First-principles data

Crystal, Space group, Case, Functional, Remark, Result
Cd3CsLiO4, Cm, -, DFT (PBEsol), -, lowest q = 0 optical phonon frequency ν_opt (minus sign if imaginary) 55.21 cm-1
Pt3Ag5, R-3m, "neutral H interstitial, 32-atom cell", WC, -, average DOS within approximately ±0.4 eV of the Fermi level 0.402 states/eV per atom
Ca3Cu2P4Zn2, P-3m1, -, hybrid DFT (HSE06), -, theoretical energy of the lowest unoccupied state relative to the highest occupied state 0.682 eV
Al2SSeTe, Cc, -, PET-MAD-S 1.6 (machine-learned potential), -, ΔH_f -0.92 eV atom⁻¹
AlAsGa2Te3, Cm, -, hybrid DFT (HSE06), -, ΔH_f -0.46 eV atom⁻¹
Pt6Ag2Zn, Fmmm, -, MACE-MPA-0 (machine-learned potential), -, G_Hill 55.50 GPa; polycrystalline Young's modulus (Hill) 150.7 GPa; ω_max(Γ) of the simulation cell 169.5 cm-1; Poisson's ratio from the Hill-averaged bulk and shear moduli 0.357; longitudinal acoustic velocity (polycrystalline average) 3.839 km/s; isotropic aggregate V_S 1.810 km/s
GaNb4Ni, P4/mcc, -, hybrid DFT (HSE06), -, average DOS within approximately ±0.4 eV of the Fermi level 0.572 states/eV per atom
MnNi5, P-62m, -, MEAM (force field), -, C44 68.11 GPa; Poisson's ratio from the Hill-averaged bulk and shear moduli 0.309; longitudinal acoustic velocity (polycrystalline average) 5.826 km/s; isotropic aggregate V_S 3.064 km/s; Debye temperature Θ_D from the average sound velocity 455.8 K
Al6CoCu2Ir, P3m1, "neutral Co-on-Al antisite (Co(Al)) (next to 6 Al, 3 Co and 3 Cu), 40-atom supercell, elemental reference states", DFT-LDA, doubtful: it includes the strain energy of another functional's geometry, formation energy E_f 2.03 eV
Mg3O8Sn5, Cmm2, -, DFT-LDA, -, effective mass of electrons 0.57 m0
Pt4TaZn3, P4/mmm, "Ga substituting for Zn (Ga(Zn)) (site 2 of 2), 16.7% Ga substitution", r²SCAN+SOC, -, average DOS within approximately ±0.4 eV of the Fermi level 0.334 states/eV per atom
CaPd2Zn2, I4/mmm, "neutral B interstitial (B(i)), 30-atom supercell, elemental reference states", r²SCAN+SOC, doubtful: it includes the strain energy of another functional's geometry, formation energy E_f 1.07 eV